Computed values

With r²SCAN, we obtain for a (100)-oriented orthorhombic Ca2CdAsBi surface (Cmc2_1) (8.9 Å thick) a surface energy of 0.74 J/m².

With HISS, we obtain for a (100) slab of tetragonal NbNi2Al5 intermetallic (I4/mmm) (7.9 Å thick) (remark: doubtful: it includes the strain energy of another functional's geometry) a surface energy of 1.95 J/m².

Calculations on the (100) surface of In6P5As (C2) (18.8 Å film) with HSE06 yield a surface energy of 0.68 J/m².

Calculations on a (001) slab of orthorhombic palladium boride (Pd2B) (Pnnm) (6.2 Å thick) with GGA-PBEsol yield a surface energy of 2.17 J/m².

With HISS, we obtain for a (11-20) slab of trigonal SrCa3Cu4 intermetallic (P3m1) (4.2 Å thick) (remark: doubtful: it includes the strain energy of another functional's geometry) a surface energy of 0.68 J/m².

With MS1, we obtain for a (100) slab of monoclinic chromium diphosphide (CrP2) (C2/m) (14.1 Å thick) (remark: doubtful: it includes the strain energy of another functional's geometry) a surface energy of 1.54 J/m².

With SevenNet-0 (machine-learned potential), we obtain for the (100) surface of ZrWCoSi2 (I-4m2) (7.5 Å film) a surface energy of 2.08 J/m².

With r²SCAN, we obtain for a (100) slab of orthorhombic LaZnAl intermetallic (Imm2) (4.6 Å thick) a surface energy of 1.15 J/m².

With HSEsol, we obtain for a (100) slab of tetragonal HfNbAg intermetallic (P4/nmm) (5.1 Å thick) (remark: doubtful: it includes the strain energy of another functional's geometry) a surface energy of 2.13 J/m².

With GGA-PBEsol, we obtain for the (110) surface of FeIr2Ni8 (C2/m) (10.3 Å film) a surface energy of 2.98 J/m².

Calculations on the (010) surface of Cs2TlAs (Amm2) (5.6 Å film) with r²SCAN yield a surface energy of 0.18 J/m².

Calculations on a (100) slab of tetragonal lanthanum hafnium arsenide (La4HfAs5) (I4) (14.1 Å thick) with optB88-vdW (remark: doubtful: it includes the strain energy of another functional's geometry) yield a surface energy of 1.07 J/m².

Calculations on the (110) surface of Mn2Ni4Zn3 (C2/m) (9.9 Å film) with LDA (remark: doubtful: it includes the strain energy of another functional's geometry) yield a surface energy of 2.85 J/m².

With GGA-PBEsol, we obtain for the (010) surface of CuCdAlTe3 (Cm) (8.7 Å film) a surface energy of 0.33 J/m².

With HISS, we obtain for a (110)-oriented orthorhombic Y3RhPd2InSn2 surface (Amm2) (7.1 Å thick) (remark: doubtful: it includes the strain energy of another functional's geometry) a surface energy of 1.44 J/m².

With GGA-PBEsol, we obtain for the (110) surface of SrLa2 (I4/mmm) (13.2 Å film) a surface energy of 0.67 J/m².